[the learned potential PET-MAD (on structures that it relaxed and DFT didn't)] Hg2PCl2 (C2/m, No. 12), ion: Cl, by: vacancy: E_m for Cl vacancy migration (ML potential) = 0.02 eV